DFT results

Crystal	Space group	System	Theory	Result
orthorhombic cobalt monoboride	Pnma	(2 1 0) facet, no spin	r2SCAN	specific surface energy 2.43 J/m2
triclinic PdSc2O4	P-1	-	r2SCAN	V/N 12.5 Å3/atom
monoclinic AuCrSnTe5	P2/m	-	r2SCAN+rVV10	heat of formation -0.24 eV per atom
tetragonal Mn2CoZn	P4mm	-	r2SCAN	V/N 13.0 Å3/atom
WBi3	R-3m	-	r2SCAN+rVV10	magnetization M 0.00 μB per atom
Ga2Si	P63/mmc	-	r2SCAN	V/N 21.1 Å3/atom
monoclinic Sr2LaSi	P2_1/c	-	r2SCAN	crystallographic density D_x 3.51 g/cm³; formation energy with respect to competing phases 21 meV per atom; cohesive energy E_c 3.45 eV per atom; DOS at E_F 0.50 per eV per atom
orthorhombic Fe5CoSn2	Amm2	double counting: fixed, bands: r2scan, kelvin: 600	r2SCAN+DMFT at 600 K with a fixed double counting	smaller of the magnetic-ion shares of the valence and conduction band edge states in DMFT, taken as 0 when no gap exists or a wide band sets it 0.00 %; average long-lived magnetic moment of the Fe atoms from DMFT 1.84 μB
orthorhombic Fe5Al6	Immm	-	r2SCAN	V/N 13.3 Å3/atom
trigonal TiTa2Co9	P-3m1	double counting: fixed, bands: r2scan, kelvin: 600	r2SCAN+DMFT at 600 K with a fixed double counting, paramagnetic	PM-state E_gap (DMFT) 0.0 eV; m*/m_DFT from DMFT 1.41; largest long-lived local moment along one axis in paramagnetic DMFT 0.19 μB
triclinic Bi2MnSnS6	P-1	-	r2SCAN+rVV10	magnetization M 0.00 μB per atom
orthorhombic YPaIr	Pnma	-	r2SCAN	incompressibility 101 GPa